First-principles data

Q: What does HISS give for Nb3W4 (R3, #146)?
A: The mean density of states in a window of roughly ±0.4 eV centred on E_F is 0.541 states/eV per atom.

Task: estimate the r2SCAN meta-GGA result for a neutral In vacancy defect in ordered In0.25Ga0.5Al0.25As (C2/m, #12) (32-atom cell).
Answer: mean density of states in a window of roughly ±0.4 eV centred on E_F 0.387 states/eV per atom